Simulation summary

When PdPt$_7$ (Fm$\bar{3}$m) (3 GPa) is calculated with DFT (r2SCAN), the lattice parameter a is 7.846 Å, the mass density is 20.24 g cm⁻³, the mean NN distance is 2.774 Å, the d$_{min}$(Pd–first shell) is 2.774 Å, the longest Pd–neighbour distance in the first coordination sphere is 2.774 Å and the change in cell volume is -1.109 %.
When SnNiCu$_2$ (R3m) (7.5 GPa) is calculated with DFT (r2SCAN), the electronic DOS in a window of about ±0.2 eV centered on the Fermi energy is 0.382 states/eV per atom.
When Rb2MnBr4 (I4/mmm) is calculated with DFT (r2SCAN) (remark: not the ground state), the average volume per atom is 35 Å3/atom.
When C$_{10}$H$_6$Tl$_2$F$_4$N$_4$ (C2/m) (4 GPa) is calculated with r2SCAN+D3(BJ), the computed energy gap is 1.9 eV.
We ran HISS on La3NbO7 (Pnma) and found that its computed energy gap is 5.2 eV. Measurements on La3NbO7 (phase not stated) find a band gap of 3.9 eV (powder).
When CrBaLi$_2$O$_4$ (I$\bar{4}$2m) is calculated with SCAN, the magnetic moment is 0.2 μB per atom.
When Pb4HgTe5 (I4/mmm) is calculated with PET-MAD-S 1.6 (machine-learned potential), the bulk modulus K is 38 GPa.
When As$_4$Al$_2$NSb$_5$ (Pm) (using the In$_4$Al$_2$NSb$_5$ cell parameters) is calculated with DFT (PBEsol), the electronic DOS in a window of about ±0.4 eV centered on the Fermi energy is 0.364 states/eV per atom.